[rev-vdW-DF2] Langmuir–Hinshelwood step SiBr* + H* → HBr* + Si* on Si-terminated Mo5Si3(110): Si-Br separation at the saddle point for the dissociating bond = 3.06 Å, Br–H distance in the transition state, forming bond = 1.58 Å, absolute value of the transition-state imaginary frequency, frozen slab = 73 cm-1, q_Bader(ads) at the TS = -0.10 e, zero-point vibrational energy correction to the forward reaction barrier = -0.09 eV